Computed values

Compound; Symmetry; Theory; Incompressibility [GPa]
orthorhombic YScZr2; Amm2; r²SCAN; 64
monoclinic FePd8Cu2; C2/m; r²SCAN; 180